Simulation summary

According to r²SCAN, O at the Σ5 symmetric tilt grain boundary on the (210) plane with [001] tilt axis in fcc Ag (one solute atom per 0.75 nm²) (remark: only its sign was checked against measurements) has a free-surface minus interface segregation energy per solute atom (Rice-Wang, negative = embrittling), with the solute at its as-cleaved surface site of -0.30 eV and a solute-induced change in work of separation, without solute migration to a more stable surface site of -0.06 J/m^2.
According to PBEsol ΔSCF on r2SCAN+rVV10 geometries, a surface Co atom (bonded to 9 Co, and to 2 C and Co of the adsorbate; 0.3 Å above the adsorbate-free surface's top heavy atom) beside the adsorbed product of the step CCTBA → CO* + C11H10Co2O5* (CCTBA dissociates at its Co-C bond) on bare Co(0001) (coverage 1.19 per nm²) (remark: its lab check passed, but had no case like this; its calibration, in a metal, may not carry over; the product may have lower forms; about the mean of a spin-split line) has an EB(Co 2p3/2) (EF = 0, calibrated to one experimental line) of 778.01 eV.
According to ωB97M-V//r2SCAN+rVV10, the reaction WF6 → WF5* + F* (dissociative adsorption) on uncovered GaN(10-10) surface (0.99 nm² cell) (remark: r2SCAN+rVV10 missed its lab check on barriers; a higher saddle may lie on the way; the saddle covers only a later part of the step; the saddle covers only part of the step) has a reverse activation energy of 0.06 eV.
According to rev-vdW-DF2//r2SCAN+rVV10, the etch step (*C)3Si• + CF3I(g) → (*C)3SiI + CF3(g) (the dangling bond taking I from CF3I) on (0001)-oriented 4H-SiC in which every outermost silicon atom carries one hydrogen atom (0.98 nm² cell) (remark: not checked against measurements; on the hexagonally stacked one of this polytype's two terraces) has an E(separated products) − E(separated reactants) of -0.88 eV, an energy of the adsorbed products relative to the separated reactants of -0.98 eV and an energy required to desorb the volatile reaction product of 0.10 eV.
According to optB88-vdW//rev-vdW-DF2, SiH3Cl(ads) → SiH2Cl(ads) + H(ads) on Mo3Si(110) (Si termination, I precoverage 5.9 nm⁻²) (1.35 nm² cell) (remark: not checked against measurements) has a ΔE of reaction with adsorbates at infinite separation of 0.77 eV.
According to RPBE//rev-vdW-DF2, the reaction Co(CH2CHCH2)(CO)3* → Co(CH2CHCH2)(CO)2* + CO* on Co/Si-terminated CoSi(100) precovered with 15.4 H per nm² (1.56 nm² cell) (remark: an adsorbed state may be short-lived; the reactant is unbound in this method, so this means little) has a forward activation barrier from the adsorbed reactant of 0.10 eV.
At the transition-state theory on RPBE with r2SCAN+rVV10's prefactor level, a single W adatom at a B step (with a triangular microfacet) of Os(0001) (remark: the same calculation in r2SCAN+rVV10 missed its lab check on barriers) shows a periphery-diffusion hopping rate per path along the foot of the step at 25 °C of 6.3e-06 s⁻¹, a periphery-diffusion hopping rate per path along the foot of the step at 100 °C of 0.020 s⁻¹, a periphery-diffusion hopping rate per path along the foot of the step at 250 °C of 200 s⁻¹ and a periphery-diffusion hopping rate per path along the foot of the step at 400 °C of 33000 s⁻¹.
At the r2SCAN+rVV10 level, polar orthorhombic Hf0.5Zr0.5O2 (space group 29) with cation-site Ga at 12.5% and compensating O vacancies on 3.12% of the O sublattice ((001) film at -2% biaxial strain, one quasi-random Hf14Zr14Ga4O62 cell, uniform polarization reversal with the polar and spacer layers swapping roles) shows a volume per cation site at the transition state of 32.19 Å³ and a calculated VBM–CBM gap (at the transition state) of 3.79 eV.
According to ωB97M-V/SMD//B3LYP-D4, HF2⁻-mediated Si–N bond breaking in the Si(NH2)2(OH)-NHSiH3 cluster model of silicon nitride in water (2 further explicit waters, etchant at 1 mol/L, associative path) (remark: this method missed its lab check) has a ΔGRC relative to isolated reactants (T = 25 °C) of 16.5 kJ/mol, a first transition-state free energy referenced to the reactants at infinite separation (silicon–fluorine bond formation, 25 °C) of 42.8 kJ/mol, a Gibbs free energy at 25 °C of adduct intermediate Int1 referenced to the infinitely separated reactants of -29.7 kJ/mol, a ΔG of TS2 vs. separated reactants (Si–F formation, 25 °C) of 33.7 kJ/mol, a ΔG of the second intermediate vs. separated reactants (adduct, 25 °C) of 10.2 kJ/mol and a G_rel of the 3rd TS (H transfer, T = 25 °C, zero at separated reactants) of 31.2 kJ/mol.
At the r2SCAN with HSE06 band edges level, Rh on Al's site in YAG (Y3Al5O12) (Ia-3d) (on the 16a site with 6 O neighbours at a mean 1.92 Å, in the growth that favours it most, with chemical potentials relative to the elements of -0.43 eV for Rh and -6.49 eV for Al) (remark: not checked against measurements) shows a defect formation energy at the valence band maximum (q = +2) of -2.79 eV, a defect formation energy at the valence band maximum (q = +1) of -1.74 eV, a defect formation energy at the valence band maximum (q = 0) of 0.35 eV, a defect formation energy at the valence band maximum (q = -1) of 5.41 eV, a defect formation energy at the valence band maximum (q = -2) of 10.92 eV and a defect formation energy at mid-gap of 0.35 eV.
At the r2SCAN+rVV10 level, an anatase TiO2 supercell of 16 formula units with 1 Ti replaced by Zn and 2 H added interstitially (lowest arrangement found, stress-free, space group P1) (remark: not checked against measurements) shows a mean Ti–X distance (X = bonded atom) of 1.945 Å, an effective coordination number of Ti of 5.9, a mean Zn–X distance (X = bonded atom) of 2.031 Å, an effective coordination number of Zn of 5.7, a mean H–X distance (X = bonded atom) of 0.978 Å and an effective coordination number of H of 1.
According to rev-vdW-DF2, a Hf monomer on the bare TiN(111) surface with Ti termination (remark: the program warned about an electronic state) has an adatom–Ti bond length (shortest) at the lowest-barrier diffusion transition state of 2.57 Å, a vertical distance above the clean surface's outermost atom at the saddle of the minimum-barrier hop of 2.13 Å, a Bader charge in the transition state (TS) of the easiest hop of -0.23 e and an absolute Hirshfeld spin moment of the adatom at the saddle point of the easiest hop of 0.80 Bohr magnetons.